DFT results

- orthorhombic Ca$_{2}$GeS$_{4}$ [Pnma]: r²SCAN+rVV10 shifted to the HSE06 gap direct optical absorption onset E$_{onset}$ at 1 μm⁻¹ 4.05 eV, calculated absorption onset relative to the band gap 0.34 eV, direct optical absorption onset E$_{onset}$ at 10 μm⁻¹ 4.25 eV, α$_{dir}$(589 nm) 0.00 per μm, ideal solar cell efficiency for a 0.5 μm thick absorber with direct absorption only 0.1 %
- monoclinic PuO$_{4}$H$_{2}$ [C2/m]: r²SCAN+rVV10 shifted to the HSE06 gap direct optical absorption onset E$_{onset}$ at 1 μm⁻¹ 3.23 eV, calculated absorption onset relative to the band gap 0.09 eV, direct optical absorption onset E$_{onset}$ at 10 μm⁻¹ 3.98 eV, α$_{dir}$(589 nm) 0.00 per μm, ideal solar cell efficiency for a 0.5 μm thick absorber with direct absorption only 2.4 %
- trigonal VNbBaO$_{6}$ [P3]: r²SCAN shifted to the HSE06 gap direct optical absorption onset E$_{onset}$ at 1 μm⁻¹ 4.39 eV, calculated absorption onset relative to the band gap 0.17 eV, direct optical absorption onset E$_{onset}$ at 10 μm⁻¹ 4.49 eV, α$_{dir}$(589 nm) 0.00 per μm, ideal solar cell efficiency for a 0.5 μm thick absorber with direct absorption only 0.0 %
- hexagonal LiRbSeO$_{4}$ [P6$_{3}$]: r²SCAN shifted to the HSE06 gap direct optical absorption onset E$_{onset}$ at 1 μm⁻¹ 6.98 eV, calculated absorption onset relative to the band gap 0.86 eV, direct optical absorption onset E$_{onset}$ at 10 μm⁻¹ 7.29 eV, α$_{dir}$(589 nm) 0.00 per μm, ideal solar cell efficiency for a 0.5 μm thick absorber with direct absorption only 0.0 %
- monoclinic KHSO$_{5}$·H$_{2}$O [C2/c]: r²SCAN+rVV10 shifted to the HSE06 gap direct optical absorption onset E$_{onset}$ at 1 μm⁻¹ 7.27 eV, calculated absorption onset relative to the band gap 0.12 eV, direct optical absorption onset E$_{onset}$ at 10 μm⁻¹ 8.22 eV, α$_{dir}$(589 nm) 0.00 per μm, ideal solar cell efficiency for a 0.5 μm thick absorber with direct absorption only 0.0 %
- trigonal ThGaKCl$_{6}$ [P$\bar{3}$1c]: r²SCAN+rVV10 shifted to the HSE06 gap direct optical absorption onset E$_{onset}$ at 1 μm⁻¹ 4.71 eV, calculated absorption onset relative to the band gap 0.06 eV, direct optical absorption onset E$_{onset}$ at 10 μm⁻¹ 5.11 eV, α$_{dir}$(589 nm) 0.00 per μm, ideal solar cell efficiency for a 0.5 μm thick absorber with direct absorption only 0.0 %
- monoclinic K$_{5}$CsI$_{6}$ [C2/m]: r²SCAN+rVV10 shifted to the HSE06 gap direct optical absorption onset E$_{onset}$ at 1 μm⁻¹ 4.99 eV, calculated absorption onset relative to the band gap 0.03 eV, direct optical absorption onset E$_{onset}$ at 10 μm⁻¹ 5.79 eV, α$_{dir}$(589 nm) 0.00 per μm, ideal solar cell efficiency for a 0.5 μm thick absorber with direct absorption only 0.0 %
- tetragonal SrBa$_{3}$Br$_{8}$ [I4/mmm]: r²SCAN+rVV10 shifted to the HSE06 gap direct optical absorption onset E$_{onset}$ at 1 μm⁻¹ 5.93 eV, calculated absorption onset relative to the band gap 0.37 eV, direct optical absorption onset E$_{onset}$ at 10 μm⁻¹ 6.44 eV, α$_{dir}$(589 nm) 0.00 per μm, ideal solar cell efficiency for a 0.5 μm thick absorber with direct absorption only 0.0 %
- triclinic C$_{13}$H$_{10}$Br$_{2}$FNO [P$\bar{1}$]: r²SCAN+rVV10 shifted to the HSE06 gap direct optical absorption onset E$_{onset}$ at 1 μm⁻¹ 3.32 eV, calculated absorption onset relative to the band gap 0.07 eV, direct optical absorption onset E$_{onset}$ at 10 μm⁻¹ 3.40 eV, α$_{dir}$(589 nm) 0.00 per μm, ideal solar cell efficiency for a 0.5 μm thick absorber with direct absorption only 2.1 %
- tetragonal MoNd$_{2}$O$_{6}$ [I4$_{1}$/acd]: r²SCAN shifted to the HSE06 gap (remark: 4f levels left out) direct optical absorption onset E$_{onset}$ at 1 μm⁻¹ 3.99 eV, calculated absorption onset relative to the band gap 0.14 eV, direct optical absorption onset E$_{onset}$ at 10 μm⁻¹ 4.82 eV, α$_{dir}$(589 nm) 0.00 per μm, ideal solar cell efficiency for a 0.5 μm thick absorber with direct absorption only 0.0 %
- CsSeO2F [P21/m]: r²SCAN+rVV10 shifted to the HSE06 gap direct optical absorption onset E$_{onset}$ at 1 μm⁻¹ 4.93 eV, calculated absorption onset relative to the band gap 0.02 eV, direct optical absorption onset E$_{onset}$ at 10 μm⁻¹ 5.63 eV, α$_{dir}$(589 nm) 0.00 per μm, ideal solar cell efficiency for a 0.5 μm thick absorber with direct absorption only 0.0 %
- trigonal PuCaRbCl$_{6}$ [P$\bar{3}$1c]: r²SCAN+rVV10 shifted to the HSE06 gap direct optical absorption onset E$_{onset}$ at 1 μm⁻¹ 6.08 eV, calculated absorption onset relative to the band gap 2.39 eV, direct optical absorption onset E$_{onset}$ at 10 μm⁻¹ 6.36 eV, α$_{dir}$(589 nm) 0.00 per μm, ideal solar cell efficiency for a 0.5 μm thick absorber with direct absorption only 0.0 %
- C8H8N4O2 [P-1]: r²SCAN+rVV10 shifted to the HSE06 gap direct optical absorption onset E$_{onset}$ at 1 μm⁻¹ 3.80 eV, calculated absorption onset relative to the band gap 0.01 eV, direct optical absorption onset E$_{onset}$ at 10 μm⁻¹ 3.88 eV, α$_{dir}$(589 nm) 0.00 per μm, ideal solar cell efficiency for a 0.5 μm thick absorber with direct absorption only 0.3 %
- orthorhombic Bi$_{3}$LiO$_{4}$I$_{2}$ [Amm2]: r²SCAN shifted to the HSE06 gap direct optical absorption onset E$_{onset}$ at 1 μm⁻¹ 3.19 eV, calculated absorption onset relative to the band gap 0.51 eV, direct optical absorption onset E$_{onset}$ at 10 μm⁻¹ 3.69 eV, α$_{dir}$(589 nm) 0.00 per μm, ideal solar cell efficiency for a 0.5 μm thick absorber with direct absorption only 2.3 %
- clinoenstatite (magnesium metasilicate): r²SCAN shifted to the HSE06 gap direct optical absorption onset E$_{onset}$ at 1 μm⁻¹ 7.09 eV, calculated absorption onset relative to the band gap 0.37 eV, direct optical absorption onset E$_{onset}$ at 10 μm⁻¹ 8.22 eV, α$_{dir}$(589 nm) 0.00 per μm, ideal solar cell efficiency for a 0.5 μm thick absorber with direct absorption only 0.0 %
- CrP2O6 [C2/c]: r²SCAN+U shifted to the HSE06 gap direct optical absorption onset E$_{onset}$ at 1 μm⁻¹ 4.89 eV, calculated absorption onset relative to the band gap 0.06 eV, direct optical absorption onset E$_{onset}$ at 10 μm⁻¹ 6.95 eV, α$_{dir}$(589 nm) 0.00 per μm, ideal solar cell efficiency for a 0.5 μm thick absorber with direct absorption only 0.0 %
- rhombohedral HfHo$_{3}$Na$_{3}$S$_{8}$ [R$\bar{3}$m]: r²SCAN shifted to the HSE06 gap (remark: 4f levels left out) direct optical absorption onset E$_{onset}$ at 1 μm⁻¹ 3.23 eV, calculated absorption onset relative to the band gap 0.36 eV, direct optical absorption onset E$_{onset}$ at 10 μm⁻¹ 3.82 eV, α$_{dir}$(589 nm) 0.00 per μm, ideal solar cell efficiency for a 0.5 μm thick absorber with direct absorption only 2.9 %
- monoclinic NpZnSrO$_{5}$ [C2/c]: r²SCAN shifted to the HSE06 gap direct optical absorption onset E$_{onset}$ at 1 μm⁻¹ 4.35 eV, calculated absorption onset relative to the band gap 0.70 eV, direct optical absorption onset E$_{onset}$ at 10 μm⁻¹ 4.49 eV, α$_{dir}$(589 nm) 0.00 per μm, ideal solar cell efficiency for a 0.5 μm thick absorber with direct absorption only 0.1 %
- trigonal HoTlGeCl$_{6}$ [P312]: r²SCAN+rVV10 shifted to the HSE06 gap (remark: 4f levels left out) direct optical absorption onset E$_{onset}$ at 1 μm⁻¹ 4.79 eV, calculated absorption onset relative to the band gap 0.22 eV, direct optical absorption onset E$_{onset}$ at 10 μm⁻¹ 4.83 eV, α$_{dir}$(589 nm) 0.00 per μm, ideal solar cell efficiency for a 0.5 μm thick absorber with direct absorption only 0.0 %
- orthorhombic Y$_{2}$FrF$_{7}$ [Cmmm]: r²SCAN shifted to the HSE06 gap direct optical absorption onset E$_{onset}$ at 1 μm⁻¹ 8.79 eV, calculated absorption onset relative to the band gap 0.30 eV, direct optical absorption onset E$_{onset}$ at 10 μm⁻¹ 10.14 eV, α$_{dir}$(589 nm) 0.00 per μm, ideal solar cell efficiency for a 0.5 μm thick absorber with direct absorption only 0.0 %
- monoclinic C$_{16}$H$_{14}$Br$_{2}$N$_{2}$O$_{2}$ [P2$_{1}$/c]: r²SCAN+rVV10 shifted to the HSE06 gap direct optical absorption onset E$_{onset}$ at 1 μm⁻¹ 4.54 eV, calculated absorption onset relative to the band gap 0.07 eV, direct optical absorption onset E$_{onset}$ at 10 μm⁻¹ 4.68 eV, α$_{dir}$(589 nm) 0.00 per μm, ideal solar cell efficiency for a 0.5 μm thick absorber with direct absorption only 0.0 %
- triclinic C$_{14}$H$_{32}$CaN$_{10}$O$_{16}$ [P$\bar{1}$]: r²SCAN+rVV10 shifted to the HSE06 gap direct optical absorption onset E$_{onset}$ at 1 μm⁻¹ 4.16 eV, calculated absorption onset relative to the band gap 0.89 eV, direct optical absorption onset E$_{onset}$ at 10 μm⁻¹ 4.21 eV, α$_{dir}$(589 nm) 0.00 per μm, ideal solar cell efficiency for a 0.5 μm thick absorber with direct absorption only 0.4 %
- triclinic CoTiP$_{2}$O$_{8}$ [P$\bar{1}$]: r²SCAN+U shifted to the HSE06 gap direct optical absorption onset E$_{onset}$ at 1 μm⁻¹ 3.55 eV, calculated absorption onset relative to the band gap 0.04 eV, direct optical absorption onset E$_{onset}$ at 10 μm⁻¹ 3.87 eV, α$_{dir}$(589 nm) 0.00 per μm, ideal solar cell efficiency for a 0.5 μm thick absorber with direct absorption only 1.1 %
- orthorhombic V$_{4}$Bi$_{3}$LaO$_{16}$ [C222]: r²SCAN shifted to the HSE06 gap direct optical absorption onset E$_{onset}$ at 1 μm⁻¹ 4.01 eV, calculated absorption onset relative to the band gap 0.02 eV, direct optical absorption onset E$_{onset}$ at 10 μm⁻¹ 4.01 eV, α$_{dir}$(589 nm) 0.00 per μm, ideal solar cell efficiency for a 0.5 μm thick absorber with direct absorption only 0.0 %